DFT results

[SCAN] Ti2BiAlO6 (space group P4/mmm, No. 123) (remark: doubtful: it includes the strain energy of another functional's geometry): ΔHf = -2.26 eV/atom